Computed values

* orthorhombic Pd2S3 in Pmmn, No. 59: vdW-DF-cx formation enthalpy -0.28 eV atom⁻¹
* CuAl8 in I4/mmm: DFT-r2SCAN formation enthalpy -0.04 eV atom⁻¹
* monoclinic ScHf5N4 in C2/m, No. 12: DFT-r2SCAN formation enthalpy -1.59 eV atom⁻¹
* rhombohedral TcFe12 in R-3, No. 148: DFT-r2SCAN formation enthalpy 0.02 eV atom⁻¹
* orthorhombic BaY2NiO5 in Immm, No. 71: DFT-r2SCAN formation enthalpy -3.06 eV atom⁻¹
* monoclinic Sr4ZrRu3O12 in C2/m, No. 12: DFT-r2SCAN formation enthalpy -2.41 eV atom⁻¹
* monoclinic InTa3O9 in C2/c, No. 15: DFT-HSE06 formation enthalpy -2.54 eV atom⁻¹
* Bi3Se2 in R-3m: r²SCAN+rVV10 formation enthalpy -0.22 eV atom⁻¹
* tetragonal KSnTe2 in I4/mcm, No. 140: r²SCAN+rVV10 formation enthalpy -0.66 eV atom⁻¹
* TiNiCu in P4/nmm: DFT-r2SCAN formation enthalpy -0.31 eV atom⁻¹
* 1T-TaSe2: vdW-DF-cx formation enthalpy -0.80 eV atom⁻¹
* monoclinic Sr2Ti3O8 in C2/m, No. 12: DFT-r2SCAN formation enthalpy -3.39 eV atom⁻¹
* trigonal Zr8Sn4CN3 in P-3m1, No. 164: DFT-r2SCAN formation enthalpy -1.13 eV atom⁻¹
* Ruddlesden-Popper Ba2PbO4 in I4/mmm, No. 139: r²SCAN+rVV10 formation enthalpy -2.29 eV atom⁻¹
* orthorhombic Y2Co2Al in Immm, No. 71: vdW-DF-cx formation enthalpy -0.40 eV atom⁻¹
* Ga3AsTe2Se in Cm: r²SCAN+rVV10 formation enthalpy -0.46 eV atom⁻¹
* orthorhombic SrGa2Te4 in Cccm, No. 66: HSEsol formation enthalpy -0.88 eV atom⁻¹
* cubic CaB12 in Fm-3m, No. 225: DFT-r2SCAN formation enthalpy -0.14 eV atom⁻¹
* Ga3AlN4 in Cm: DFT-r2SCAN formation enthalpy -0.89 eV atom⁻¹
* CsCuS4 in P212121: DFT-r2SCAN formation enthalpy -0.54 eV atom⁻¹
* hexagonal Ca5Sb3 in P6_3/mcm, No. 193: DFT-r2SCAN formation enthalpy -1.18 eV atom⁻¹
* SrO3 in Aea2: DFT-HSE06 formation enthalpy -1.38 eV atom⁻¹
* monoclinic Sc6As2S in C2/m, No. 12: DFT-r2SCAN formation enthalpy -1.21 eV atom⁻¹
* Ca6PtAg5 in Cmmm: DFT-r2SCAN formation enthalpy -0.40 eV atom⁻¹